First-principles data

the aqueous cleavage of the Sn-O bond of Sn(OH)3-OSn(OH)3 (a cluster model of SnO2) by water, 6 further explicit waters, in pure water, hydrolysis by ωB97M-V/SMD//B3LYP-D4 (remark: this method missed its lab check; includes the metal's uptake of water; the metal may hold too few waters; forms with a further bridge, which can be much lower, were left out) => Gibbs free energy of activation for Sn–O bond cleavage at 25 °C relative to the separated reactants -62.8 kJ mol⁻¹, ΔG of the product complex vs. separated reactants (25 °C) -95.2 kJ mol⁻¹
aqueous cleavage of the Y-O bond of Y(OH)2(H2O)-OSi(OH)3 (a cluster model of a silicate of Y) by water, hydrolyzed in pure water, 3 more waters included explicitly by ωB97M-V/SMD//B3LYP-D4 (remark: this method missed its lab check; includes the metal's uptake of water; the metal may hold too few waters; forms with a further bridge, which can be much lower, were left out) => Gibbs free energy of activation for Y–O bond cleavage at 25 °C relative to the separated reactants -13.5 kJ mol⁻¹